rocksalt TaC, (110) biaxial strain, ε = -0.5% | LDA (VWN) | DOS near EF (about ±0.2 eV) 0.315 states/eV per atom | average electron speed at the Fermi level 9.413 10⁵ m/s
CuInGeTe3Se (space group P1) | PBEsol (remark: without LO-TO splitting) | highest optical phonon frequency at Γ 233 cm-1
Ta2VN3 (space group P63/mmc) | r2SCAN+SOC | formation energy per atom -1.08 eV per atom
Au3Sn6BiSb2 (space group C2/m), -1.5% uniaxial strain along [001] | r2SCAN | distance from Sn to its farthest first-shell neighbor 3.147 Å
MgCd2PbSSe3 (space group Pm) | HSE06 | min. optical phonon freq. at Γ (imag. as negative) 31.54 cm-1
CuAu2AsS4 (space group I-42m) | HSE06 (remark: doubtful) | theoretical minimum direct energy gap 0.247 eV
InAl4SbAs4 (space group R3m), (11-20) biaxial strain, ε = +0.5% | HSE06 (remark: without LO-TO splitting) | highest optical phonon frequency at Γ 379 cm-1
Ag3Ga (space group Pm-3m), (111) biaxial strain, ε = +1.6% | PET-OMat-S (machine-learned potential) | min. optical phonon freq. at Γ (imag. as negative) 67.29 cm-1
4H-ZnS (space group P63mc) | PBEsol | static dielectric constant κ 8.9; vs expt.: ZnS (cubic (-43m), F-43m): static permittivity 8.37
Zr5NbAu2 (space group P-4m2) | HSE06 | bulk modulus B 136 GPa
LiGaS2 (space group P-4m2) | r2SCAN | unit-cell parameter a 3.704 Å | length of lattice vector c 5.737 Å | mass density 2.970 g/cm3 | avg. NN distance rNN 2.319 Å; vs expt.: LiGaS2 (Pna21): density 2.94 g/cm³ (calculated X-ray density)
Zr4GaSi (space group I422) | r2SCAN (remark: without LO-TO splitting) | highest optical phonon frequency at Γ 308 cm-1
Cu2InAlO4 (space group P2/m) | LDA | harmonic mean of the directional hole effective masses 1.109 m₀ | arithmetic mean of the Voigt and Reuss shear moduli 57.88 GPa | E_Hill 155.9 GPa | VRH Poisson's ratio 0.347 | longitudinal acoustic velocity (polycrystalline average) 6.385 km s⁻¹
TiSiO4 (space group Cmmm) | PET-OMAD-S (machine-learned potential) | bulk modulus B 247 GPa
KBaP (space group F-43m) | HSE06 | theoretical minimum direct energy gap 2.034 eV | arithmetic mean of the Voigt and Reuss shear moduli 13.02 GPa | E_Hill 33.61 GPa | C11 51.71 GPa | C12 14.21 GPa | C44 10.17 GPa
Ga3AlP2As2 (space group Fmm2), +5.4% [010]/[001] shear strain | PBEsol | E(ε) − E(0) 11.44 meV/atom | shear stress 3.169 GPa